HfZrO4 (P-4m2), +3% uniaxial strain along [110] by SevenNet-0 (machine-learned potential) → volume 11.7 Å3/atom